Q: What does r2SCAN-L give for Mg2Mo2C [P-3m1, No. 164]?
A: The net magnetization is 0.00 T and the magnitude of the spin polarisation P at the Fermi energy is 0.00 %.

Q: What does r2SCAN+U give for GaMoO3 [R-3, No. 148]?
A: The net magnetization is 0.00 T and the magnetic energy difference ΔE = E_other − EFM (lowest-energy other order) is -314 meV per magnetic atom.

Q: What does r2SCAN give for TaVO4 [Cmmm, No. 65]?
A: The net magnetization is 0.00 T and the magnetic energy difference ΔE = E_other − EFM (lowest-energy other order) is -9 meV per magnetic atom.

Q: What does r2SCAN+U give for GdFe15InSi15O48 [P1, No. 1] (remark: the magnetic order is undecided)?
A: The net magnetization is 0.25 T and the magnetic energy difference ΔE = E_other − EFM (lowest-energy other order) is -11 meV per magnetic atom.